{"compound": "amorphous form of InGaZnO4", "system": "O atom (bonded to 2 In and 1 Zn; 3.03 Å from the defect) at interstitial H (charge -1; as H on metal; nearest metals Zn at 1.7 Å, Zn at 1.7 Å, In at 2.6 Å, Ga at 3.3 Å and Zn at 3.3 Å)", "method": "r²SCAN", "remark": "such values missed their lab check; a learned potential made the glass; usually not the lowest form at this charge", "C_Q (e²qQ/h) of ¹⁷O [MHz]": 5.29, "quadrupole asymmetry parameter η": 0.40}
{"compound": "ditantalum nitride", "space_group": "#164", "system": "oxygen atoms randomly occupying nitrogen lattice sites, 12.1 defects per 100 lattice sites, i.e. 36% of the N sublattice", "method": "r2SCAN on PBEsol geometries", "remark": "a cell changed shape, which a film might not allow", "g(EF), electronic density of states per atom at the Fermi level [states/(eV atom)]": 0.40}